According to WC, Mg3Y3CuGe2 (10-10) (P-62m) (6.2 Å film) (remark: doubtful: it includes the strain energy of another functional's geometry) has a γ_surf of 1.4 J m⁻². At the PBEsol level, MgCdSeTe (Cc) (remark: without LO-TO splitting) shows a maximum zone-center phonon frequency (no LO-TO splitting) of 282 cm^-1.